DFT results

[PBE] Pt [Fm-3m], neutral B interstitial, 27-atom cell: largest displacement of a host atom = 0.092 Å
[PBEsol] trigonal Sn₄SiGe₃ [P3m1, no. 156], neutral Liᵢ center, 32-atom host supercell: largest displacement of a host atom = 0.111 Å
[r²SCAN] hexagonal PtBaSb [P6̄m2, no. 187], neutral Sbᵢ center, 24-atom host supercell: largest displacement of a host atom = 2.646 Å
[r²SCAN] triclinic AuRbIBr₂ [P1̄, no. 2], neutral Rbᵢ center, 30-atom host supercell: largest displacement of a host atom = 1.930 Å
[PBEsol] SnGe3Se2Te2 [P1], neutral F interstitial, 32-atom cell: largest displacement of a host atom = 1.554 Å
[PBEsol] Mg3ZnSi4N8 [P1], neutral N interstitial, 32-atom cell: largest displacement of a host atom = 0.730 Å
[PBE+D3(BJ)] trigonal MoWS₃Se [P3m1, no. 156], neutral Oᵢ center, 24-atom host supercell: largest displacement of a host atom = 0.748 Å
[LDA] GeSi3 [C2/m], neutral H interstitial, 32-atom cell: largest displacement of a host atom = 0.446 Å
[PBEsol] Hf3ZrO8 [Pmm2], neutral H interstitial, 24-atom cell: largest displacement of a host atom = 0.507 Å
[PBE] rhombohedral SnPbSSe [R3m, no. 160], neutral Hᵢ center, 28-atom host supercell: largest displacement of a host atom = 0.461 Å
[PBEsol] trigonal Cd₆S₅Te [P3m1, no. 156], neutral Liᵢ center, 36-atom host supercell: largest displacement of a host atom = 0.188 Å
[PBE+D3(BJ)] monoclinic AgSbBr₄ [P2/m, no. 10], neutral Oᵢ center, 24-atom host supercell: largest displacement of a host atom = 1.351 Å